Task: estimate the PET-OMAD-S (machine-learned potential) result for Cd₅Se₂Te₃ (I-4m2).
Answer: formation energy -0.44 eV per atom

Task: estimate the SevenNet-l3i5 (machine-learned potential) result for InPS3 (Immm).
Answer: formation energy -0.26 eV per atom

Q: What does rev-vdW-DF2 give for ZrSn₂Se₆ (C2/m)?
A: The formation energy is -0.62 eV per atom.

Task: estimate the TM result for TaIr₂Cu (I4/mmm) (remark: doubtful: it includes the strain energy of another functional's geometry).
Answer: formation energy -0.42 eV per atom

Q: What does PBEsol give for BaTaN₂ (R-3m)?
A: The formation energy is -1.05 eV per atom.

Task: estimate the HSE06 result for TiTa₂NbC₄ (Pmm2).
Answer: formation energy -0.83 eV per atom

Q: What does PBEsol give for MgCd2ZnO4 (R3m)?
A: The formation energy is -1.49 eV per atom.

Task: estimate the MS2 result for Cu₂HgSiSeS₃ (Cm) (remark: doubtful: it includes the strain energy of another functional's geometry).
Answer: formation energy -0.32 eV per atom

Q: What does HSE06 give for Ge₅Si₃C₂ (R3m)?
A: The formation energy is 0.49 eV per atom.

Q: What does r2SCAN+rVV10 give for CuGa3Bi2Te2 (P-4m2)?
A: The formation energy is -0.13 eV per atom.

Q: What does HSE06 give for LaLuScAg3 (I4/mmm)?
A: The formation energy is -0.28 eV per atom.

Task: estimate the PBEsol result for Zr₂Ti₂PbGa (I4mm).
Answer: formation energy -0.34 eV per atom